According to DFT-PBEsol, PbMn4Se2Te3 (I-4m2) has a volume of 30.0 Å³/atom.
At the MACE-MPA-0 (machine-learned potential) level, Ru5Mn3 (I4/mmm) (remark: not the ground state) shows a bulk modulus of 207 GPa.
At the HSE06+D3 level, CTe₂ (Pbcn, orthorhombic) (-2.4% biaxial strain in the (001) plane) (remark: doubtful) shows an electron effective mass of 0.68 m_e.
At the DFT-PBEsol level, NiPdSi2 (P4mm) shows a bulk modulus of 179 GPa.
According to DFT-PBEsol, ordered LaTa₀.₅Nb₀.₅O₄ (P1̄, triclinic) (on the lattice of Lu2TaNbO8) has an electron effective mass of 2.12 m_e.
At the r2SCAN+rVV10 level, ordered AlGeTe₀.₅Se₀.₅ (P2/m, monoclinic) shows a density of 4.278 g/cm³, a mean distance to the nearest neighbour of 2.479 Å, a lattice constant a of 6.839 Å, a lattice constant b of 3.963 Å, a lattice constant c of 11.89 Å and a β of the conventional cell of 102.2 °.
At the OFR2 level, Ru₃Pt₂Ni (C2/m, monoclinic) shows a density of states within about 0.2 eV of the Fermi level of 1.240 states/eV per atom.
According to PET-OMat-S (machine-learned potential), Fe₆NiGe (P4/mmm, tetragonal) (remark: doubtful: it relaxed to a cell whose proportions differ from the given one's by over 8%) has a volume of 11.7 Å³/atom.
According to DFT-r2SCAN, Ag2CdZn3Ga2S8 (P1) has an electron effective mass of 0.18 m_e.
At the DFT-r2SCAN level, ZrTiSi₃ (Cmmm, orthorhombic) shows a volume of 17.1 Å³/atom.
According to PET-MAD-S 1.6 (machine-learned potential), Hf4GaGeB2 (P-6m2) has a formation energy of -0.57 eV/atom.
At the DFT-PBEsol level, MgFePd₆ (Fmm2, orthorhombic) shows a magnetic moment of 0.56 μB/atom.